Simulation summary

The (Ge_Si–P_Si) defect complex in 4H-SiC (P6₃mc) (4H polytype, charge +1, Cs symmetry, atom: the defect's P, with 4 C as neighbours) was studied in r2SCAN, where its single-atom (Einstein) wavenumber (stiffest axis, with all other atoms held) equals 522 cm-1, its single-atom (Einstein) wavenumber (middle axis, with all other atoms held) equals 520 cm-1 and its single-atom (Einstein) wavenumber (softest axis, with all other atoms held) equals 517 cm-1.
Within RPBE at r2SCAN's lattice, Alᵢ in wurtzite AlN (P6₃mc) (charge 0, Cs symmetry, atom: the defect's Al, with 3 N and 6 Al as neighbours) is found to have a single-atom (Einstein) wavenumber (stiffest axis, with all other atoms held, 72-site cell, one k-point) of 551 cm-1.
Within r2SCAN, the (Cl_Se–Cl_Se) defect complex in 2H-WSe₂ (2H polytype, at the measured lattice, charge 0, D3h symmetry, atom: one of the defect's two Cl, with 3 W as neighbours) (remark: the structure may be metastable in r2SCAN) is found to have a single-atom (Einstein) wavenumber (stiffest axis, with all other atoms held) of 242 cm-1, a single-atom (Einstein) wavenumber (middle axis, with all other atoms held) of 209 cm-1 and a single-atom (Einstein) wavenumber (softest axis, with all other atoms held) of 206 cm-1.
Within RPBE at r2SCAN's lattice, Li on Ga's site in β-Ga2O3 (C2/m) (charge +1, at a 4-fold site of Ga, Cs symmetry, atom: the defect's Li, with 4 O as neighbours) (remark: the ground state's spin is unsure) is found to have a single-atom (Einstein) wavenumber (stiffest axis, with all other atoms held) of 543 cm-1.
The (B_Ga–Cu_Ga) defect complex in cubic GaAs (charge -2, Cs symmetry, atom: the defect's B, with 4 As as neighbours) was studied in r2SCAN, where its single-atom (Einstein) wavenumber (stiffest axis, with all other atoms held) equals 498 cm-1, its single-atom (Einstein) wavenumber (middle axis, with all other atoms held) equals 463 cm-1 and its single-atom (Einstein) wavenumber (softest axis, with all other atoms held) equals 453 cm-1.
Within PBEsol at r2SCAN's lattice, Li on Al's site in α-Al2O3 (R-3c) (charge -2, C3 symmetry, atom: the defect's Li, with 6 O as neighbours) is found to have a single-atom (Einstein) wavenumber (stiffest axis, with all other atoms held) of 505 cm-1.